Computed values

According to mTASK, a (001)-oriented AlFeGe surface (space group P4/nmm) (5.5-Å-thick slab) has a computed band gap of 0.00 eV.

As measured, AgAlTe2 (I-42d) has a band gap of 2.27 eV. According to HSE12, AgAlTe2 (silver aluminum telluride) (space group P21/c) has a computed band gap of 2.26 eV.

At the r²SCAN+SOC level, the (010) surface of BaScAuSe3 (space group P21/m) (6.1 Å film) shows a computed band gap of 1.19 eV.

According to hybrid DFT (HSE06), a (11-20)-oriented CCrMoN surface (space group P3m1) (5.6-Å-thick slab) has a computed band gap of 0.00 eV.

According to PBEsol+DMFT, Al4Co3Pt (space group Im-3m) has a computed band gap of 0.00 eV.

At the hybrid DFT (HSE06) level, the (010) surface of HfTi3Si4 (space group Pmc21) (10.1 Å film) shows a computed band gap of 0.00 eV.

According to DFT (PBEsol), the (100) surface of Ir2Co (space group C2/m) (4.7 Å film) has a computed band gap of 0.00 eV.

According to hybrid DFT (HSE06), a thin film exposing the (10-10) face of Cr2Ti (thickness ≈ 8 Å) has a computed band gap of 0.00 eV.

According to DFT (PBEsol), Cd2In2O5 (space group R3m) (remark: doubtful: the gap is so narrow that the bands may be crossed or inverted) has a computed band gap of 0.13 eV.

According to hybrid DFT (HSE06), a (100)-oriented I3K2Na surface (space group Immm) (9.5-Å-thick slab) has a computed band gap of 4.30 eV.

According to DFT (r2SCAN), Ta3FeCo7Sn (space group R3m) has a computed band gap of 0.00 eV.

At the HSEsol level, C2InNb4P (space group P-6m2) shows a computed band gap of 0.00 eV.

At the DFT (r2SCAN) level, Bi4Te3 (space group C2/m) shows a computed band gap of 0.00 eV.

According to hybrid DFT (HSE06), AlCu2Ni (space group R3m) has a computed band gap of 0.00 eV.

At the hybrid DFT (HSE06) level, a (10-10)-oriented BaCoO2 surface (space group P3121) (11.5-Å-thick slab) shows a computed band gap of 2.48 eV.

According to DFT (PBEsol), a thin film exposing the (110) face of MgMnPtRh (~9 Å thick, outermost Mg replaced by Zn) has a computed band gap of 0.00 eV.